DFT results

[ωB97X-D3(BJ)] product complex of the gas-phase ligand exchange Ru(CH2CHCH2)2(cod) + Si2H6 → RuH(CH2CHCH2)(cod) + CH2CHCH2SiH2SiH3, singlet; cod: 1,5-cyclooctadiene: Ru-C distance (bond that the reaction breaks) = 3.71 Å, Ru-C Mayer bond order (bond that the reaction breaks) = 0.03, Si-H distance (bond that the reaction breaks) = 1.97 Å, Si-H Mayer bond order (bond that the reaction breaks) = 0.25, Ru-H distance (bond that the reaction forms) = 1.60 Å, Ru-H Mayer bond order (bond that the reaction forms) = 0.64
[ωB97X-D3(BJ)] transition state of the gas-phase reaction RuCp2 + Si(OH)(OSiH3)3 → RuCp(OH) + Si(OSiH3)3(cyclo[CHCHCHCHCH]), singlet path, step 1 of 2; second reactant: a molecular model of a lone silanol; surface modeled: silica (remark: another of the model's groups binds in the highest saddle, which may lie too low): Ru-C distance (bond that the reaction breaks) = 2.14 Å, Ru-C Mayer bond order (bond that the reaction breaks) = 1.45, Si-O distance (bond that the reaction breaks) = 1.70 Å, Si-O Mayer bond order (bond that the reaction breaks) = 0.96, Ru-O distance (bond that the reaction forms) = 2.16 Å, Ru-O Mayer bond order (bond that the reaction forms) = 0.21
[ωB97X-D3(BJ)] transition state of the gas-phase protolysis Ru(dmpd)2 + N2H4 → Ru(NH2NH)(dmpd) + Hdmpd, singlet path; Hdmpd: 2,4-dimethyl-1,3-pentadiene, dmpd: 2,4-dimethylpentadienyl: Ru-C distance (breaking bond) = 2.13 Å, Ru-C Mayer bond order (breaking bond) = 1.85, H-N distance (breaking bond) = 1.44 Å, H-N Mayer bond order (breaking bond) = 0.31, Ru-N distance (forming bond) = 2.05 Å, Ru-N Mayer bond order (forming bond) = 0.70
[ωB97X-D3(BJ)] the transition state of the gas-phase protolysis Ru(C2H5)Cp(CO)2 + HBr → RuCpBr(CO)2 + C2H6, singlet path, step 1 of 2: Ru-C distance (bond that the reaction breaks) = 2.30 Å, Ru-C Mayer bond order (bond that the reaction breaks) = 0.62, H-Br distance (bond that the reaction breaks) = 1.85 Å, H-Br Mayer bond order (bond that the reaction breaks) = 0.50, Ru-Br distance (bond that the reaction forms) = 3.51 Å, Ru-Br Mayer bond order (bond that the reaction forms) = 0.09